| Formula | Space group | Functional | Result |
|---|---|---|---|
| AgSc4 | I4/mmm | r2SCAN | enthalpy of formation -0.1 eV/atom |
| Au6SiSn2Sr3 | P-3m1 | r2SCAN | mean Bader charge on strontium atoms 1.47 e; mean Bader charge on gold atoms -0.89 e; mean Bader charge on tin atoms -0.05 e; mean Bader charge on silicon atoms 1.06 e |
| Ca2Ir3MgSi4 | P-4m2 | r2SCAN | L* (CIELAB colour) 79; CIELAB a* (+ red, − green) 7; CIELAB yellow-blue coordinate b* 10; C*ab 12 |
| AlGaRb2S4 | Fddd | r2SCAN+rVV10 shifted to the HSE06 gap | n∞ 1.94; electronic contribution to the dielectric constant 3.76; real refractive index (589 nm) 1.99; long-wavelength Δn 0.091; refractive-index anisotropy at 589 nm 0.100; Abbe number Vd 25 |